Simulation summary

When the (110) surface of TiVAl2 (space group P4/mmm) (3.8 Å film) is calculated with DFT-PBEsol, the work function is 4.17 eV.
When the (10-10) surface of NaGeP (space group P63mc) (12.5 Å film) is calculated with DFT-HSE06, the computed Eg^dir is 1.195 eV.
When Cu(Zn) (6-fold site) in NiZn2O4 (space group Imma) (1 out of 8) is calculated with DFT-PBEsol, the electronic density of states near the Fermi level (within about 0.4 eV) is 0.414 states/eV per atom.
When neutral V(W) (site 1 of 2) in WIr2Rh (space group Amm2) (32 atoms per supercell) is calculated with rMS-RPBEl, the electronic density of states near the Fermi level (within about 0.4 eV) is 0.586 states/eV per atom.
We ran rVV10 on I substituting for S in IrSF (space group R3m) (1 in 16) and found that its substitution energy is 2.33 eV.
We ran MACE-MPA-0 (machine-learned potential) on Zr5NbB3C2 (space group C2/m) and found that its Hill-averaged shear modulus GH is 108.5 GPa, its aggregate Young's modulus Y (VRH) is 271.3 GPa, its highest Gamma-point phonon wavenumber of the calculated cell is 518.6 cm^-1, its formation energy referenced to the C2/m phases of Zr5NbC5 and Zr5NbB5 is -19.55 meV/atom, its VRH Poisson's ratio is 0.251 and its longitudinal sound speed in the polycrystalline material is 7.263 km s⁻¹.
When F(O) (site 1 of 3) in keatite (SiO2) (1 out of 24) is calculated with DFT-HSE06, the unit-cell edge length a is 7.553 Å, the unit-cell parameter c is 8.804 Å and the atomic volume change ΔΩ/Ω0 is -1.754 %.
We ran DFT-r2SCAN on Sb substituting for Ag in RhAgTe4 (space group P2/m) (1 in 4) and found that its unit-cell edge length a is 5.362 Å, its length of lattice vector b is 4.074 Å, its unit-cell parameter c is 7.436 Å, its ⟨d⟩ from the doped site to its 6 NNs is 2.968 Å and its atomic volume change ΔΩ/Ω0 is -0.246 %.
We ran DFT-HSE06 on In substituting for Sn in MgZr6Sn (space group P-6m2) (1 in 6) and found that its electronic density of states near the Fermi level (within about 0.4 eV) is 0.682 states/eV per atom.
We ran DFT-PBEsol on a (010) slab of Ru2Si (space group Pnma) (d_slab = 8.0 Å) and found that its computed VBM–CBM gap is 0.00 eV.
When Mg3Y3CuZn2 (space group P-62m) is calculated with AM05, the electronic density of states near the Fermi level (within about 0.2 eV) is 0.893 states/eV per atom.
When ScAuGa (space group P31m) is calculated with DFT-PBEsol, the electronic density of states near the Fermi level (within about 0.4 eV) is 0.342 states/eV per atom.
When HfWS4 (space group P2_1) is calculated with PET-MAD-S 1.6 (machine-learned potential) (remark: without LO-TO splitting), the highest Γ-point phonon frequency is 422 cm^-1.
When a (110) slab of MgGeN2 (space group I-42d) (d_slab = 6.6 Å) is calculated with rMS-RPBEl, the E_vac − E_CBM is 3.07 eV.
We ran DFT-r2SCAN on neutral Ni(i) in Rh2NiAl4 (space group R-3m) (28 atoms per supercell) and found that its maximum atomic displacement in the host lattice is 2.857 Å.
When a (10-10) slab of CaNi2Ga (space group P6_3/mmc) (d_slab = 10.6 Å) is calculated with DFT-r2SCAN, the work function is 3.43 eV.
We ran optB88-vdW on Sr substituting for K (site 2 of 2) in K2PbHgCl6 (space group R3) (1 in 6) (remark: doubtful: it includes the strain energy of another functional's geometry) and found that its substitution energy is -1.74 eV.
When SrCaPd2P2 (space group Pmm2) is calculated with DFT-PBEsol, the electronic density of states near the Fermi level (within about 0.4 eV) is 0.436 states/eV per atom, the Hill-averaged shear modulus GH is 34.68 GPa, the aggregate Young's modulus Y (VRH) is 91.59 GPa, the highest Gamma-point phonon wavenumber of the calculated cell is 350.7 cm^-1, the VRH Poisson's ratio is 0.321 and the longitudinal sound speed in the polycrystalline material is 4.908 km s⁻¹.
We ran r2SCAN+rVV10 on InAu2Bi (space group Pm) and found that its electronic density of states near the Fermi level (within about 0.4 eV) is 0.354 states/eV per atom.
When CaScGa (space group P4/nmm) is calculated with HISS (remark: doubtful: the average over energy may be far from the value at the Fermi level itself, and can even change the other way), the electronic density of states near the Fermi level (within about 0.4 eV) is 0.327 states/eV per atom.
We ran DFT-r2SCAN on a (100) slab of CuZn3Ga (space group Cmcm) (d_slab = 6.4 Å) and found that its mean nearest-neighbour (NN) spacing is 2.552 Å, its height difference between the highest and lowest nuclei in the film is 4.579 Å and its minimum distance between any two atoms is 2.508 Å.
We ran DFT-r2SCAN on Zr substituting for Y in YScIn2N4 (space group P21/m) (1 in 4) and found that its substitution energy is 0.84 eV.
When Y3Sc3RhSi2 (space group P-62m) is calculated with DFT-PBEsol, the formation energy is -0.69 eV atom⁻¹.
When P(Si) (next to 4 Si) in GeSi2 (space group P6_3/mmc) (1 out of 24) is calculated with DFT-r2SCAN (remark: doubtful), the net spin magnetisation per cell is 0.250 μ_B and the largest local magnetic moment (spin contribution) is 0.018 μ_B.